Simulation summary

* UNaSe<sub>4</sub> (R-3m, #166): LDA (remark: without LO-TO splitting) top zone-centre optical mode 217 cm⁻¹
* Pb<sub>2</sub>Co<sub>2</sub>Ca (I4/mmm, #139): HSE06 (remark: without LO-TO splitting) top zone-centre optical mode 233 cm⁻¹
* Al<sub>6</sub>Mn<sub>2</sub>LuLa (Fm-3m, #225): r2SCAN (remark: without LO-TO splitting) top zone-centre optical mode 519 cm⁻¹
* Sc<sub>3</sub>As<sub>2</sub>Te (P-3m1, #164): PET-MAD-S 1.6 (machine-learned potential) (remark: without LO-TO splitting) top zone-centre optical mode 240 cm⁻¹